Relaxed structures from a DFT study of ZrF adsorbed on Al-terminated D023-ZrAl3(110)

They can include metastable forms and reference structures, such as a clean host or a free molecule. Learned potentials proposed many of the starting structures, and made any amorphous part.

A slab (Al66FZr19), relaxed in rev-vdW-DF2 with the first 48 atoms held:
86
Lattice="12.1265 0 0 -0.2084 12.1247 0 0 0 25" pbc="T T F"
Al 6.063 0 6
Al 0.993 1.01 6
Al 8.05 2.021 6
Al 2.979 3.031 6
Al 10.036 4.042 6
Al 4.966 5.052 6
Al -0.104 6.062 6
Al 6.952 7.073 6
Al 1.882 8.083 6
Al 8.938 9.094 6
Al 3.869 10.104 6
Al 10.925 11.114 6
Al 3.529 0.505 7.417
Zr 10.662 1.439 7.417
Zr 5.437 2.602 7.417
Al 0.444 3.537 7.417
Al 7.502 4.546 7.417
Zr 2.508 5.481 7.417
Zr 9.41 6.644 7.417
Al 4.416 7.579 7.417
Al 11.474 8.588 7.417
Zr 6.481 9.523 7.417
Zr 1.256 10.685 7.417
Al 8.389 11.62 7.417
Al 6.063 0 8.834
Al 0.993 1.01 8.834
Al 8.05 2.021 8.834
Al 2.979 3.031 8.834
Al 10.036 4.042 8.834
Al 4.966 5.052 8.834
Al -0.104 6.062 8.834
Al 6.952 7.073 8.834
Al 1.882 8.083 8.834
Al 8.938 9.094 8.834
Al 3.869 10.104 8.834
Al 10.925 11.114 8.834
Zr 3.451 0.581 10.25
Al 10.584 1.516 10.25
Al 5.515 2.525 10.25
Zr 0.522 3.46 10.25
Zr 7.423 4.623 10.25
Al 2.43 5.558 10.25
Al 9.488 6.567 10.25
Zr 4.495 7.502 10.25
Zr 11.396 8.665 10.25
Al 6.403 9.599 10.25
Al 1.334 10.608 10.25
Zr 8.467 11.543 10.25
Al 6.068 0.003 11.579
Al 8.051 2.007 11.64
Al 10.049 4.041 11.64
Al 12.019 6.057 11.579
Al 1.886 8.079 11.588
Al 3.872 10.1 11.588
Al 1.007 1.027 11.724
Al 2.976 3.02 11.718
Al 4.973 5.062 11.724
Al 6.943 7.065 11.724
Al 8.95 9.097 11.718
Al 10.909 11.101 11.723
Zr 10.659 1.443 13.047
Al 7.501 4.548 13.021
Zr 5.457 2.605 13.085
Zr 2.517 5.481 13.061
Zr 9.409 6.625 13.084
Zr 6.481 9.515 13.061
Zr 1.267 10.675 13.05
Al 3.462 0.577 13.433
Al 0.476 3.496 13.402
Al 4.5 7.496 13.41
Al 11.402 8.654 13.432
Al 8.43 11.59 13.402
Al -0.086 6.074 14.225
Al 1.89 8.085 14.239
Al 3.866 10.096 14.239
Al 5.842 12.107 14.225
Al 8.04 2.035 14.357
Al 10.022 4.05 14.357
Al 0.996 1.029 14.533
Al 2.936 3.043 14.546
Al 8.927 9.139 14.545
Al 10.907 11.112 14.533
Al 4.976 5.036 14.661
Al 6.968 7.065 14.66
Zr 7.541 4.507 15.833
F 7.654 4.361 17.753

A slab (Al66FZr19), relaxed in rev-vdW-DF2 with the first 48 atoms held:
86
Lattice="12.1265 0 0 -0.2084 12.1247 0 0 0 25" pbc="T T F"
Al 6.063 0 6
Al 0.993 1.01 6
Al 8.05 2.021 6
Al 2.979 3.031 6
Al 10.036 4.042 6
Al 4.966 5.052 6
Al -0.104 6.062 6
Al 6.952 7.073 6
Al 1.882 8.083 6
Al 8.938 9.094 6
Al 3.869 10.104 6
Al 10.925 11.114 6
Al 3.529 0.505 7.417
Zr 10.662 1.439 7.417
Zr 5.437 2.602 7.417
Al 0.444 3.537 7.417
Al 7.502 4.546 7.417
Zr 2.508 5.481 7.417
Zr 9.41 6.644 7.417
Al 4.416 7.579 7.417
Al 11.474 8.588 7.417
Zr 6.481 9.523 7.417
Zr 1.256 10.685 7.417
Al 8.389 11.62 7.417
Al 6.063 0 8.834
Al 0.993 1.01 8.834
Al 8.05 2.021 8.834
Al 2.979 3.031 8.834
Al 10.036 4.042 8.834
Al 4.966 5.052 8.834
Al -0.104 6.062 8.834
Al 6.952 7.073 8.834
Al 1.882 8.083 8.834
Al 8.938 9.094 8.834
Al 3.869 10.104 8.834
Al 10.925 11.114 8.834
Zr 3.451 0.581 10.25
Al 10.584 1.516 10.25
Al 5.515 2.525 10.25
Zr 0.522 3.46 10.25
Zr 7.423 4.623 10.25
Al 2.43 5.558 10.25
Al 9.488 6.567 10.25
Zr 4.495 7.502 10.25
Zr 11.396 8.665 10.25
Al 6.403 9.599 10.25
Al 1.334 10.608 10.25
Zr 8.467 11.543 10.25
Al 8.046 2.026 11.577
Al 10.044 4.044 11.586
Al -0.098 6.059 11.589
Al 1.879 8.083 11.579
Al 3.865 10.073 11.624
Al 5.869 12.12 11.613
Al 0.997 1.022 11.722
Al 2.972 3.025 11.71
Al 4.981 5.057 11.722
Al 6.94 7.062 11.72
Al 8.955 9.113 11.726
Al 10.929 11.1 11.724
Al 3.554 0.49 13.01
Zr 6.474 9.536 13.048
Zr 10.663 1.444 13.05
Zr 5.434 2.582 13.095
Zr 2.509 5.464 13.062
Zr 9.422 6.637 13.054
Zr 1.286 10.692 13.101
Al 0.504 3.466 13.371
Al 7.424 4.619 13.425
Al 4.464 7.533 13.38
Al 11.413 8.663 13.431
Al 8.45 11.567 13.401
Al 8.067 2.046 14.215
Al 10.034 4.044 14.239
Al -0.103 6.054 14.243
Al 1.873 8.057 14.224
Al 3.87 10.093 14.32
Al 5.945 12.108 14.413
Al 4.959 5.093 14.55
Al 6.934 7.078 14.534
Al 8.943 9.106 14.543
Al 2.966 2.996 14.649
Al 10.882 11.135 14.559
Al 0.96 1.021 14.657
Zr 3.61 0.444 15.673
F 5.642 0.293 16.265
